DFT results

At the PET-OMat-S (machine-learned potential) level, Sr2Ag2S2Se (C2/m) shows an elastic-constant Debye temperature TD of 241.5 K.